AuCu4Sn3 (space group Pmm2) was studied in HSE06, where its density of states within about 0.4 eV of the Fermi level equals 0.334 states/eV per atom.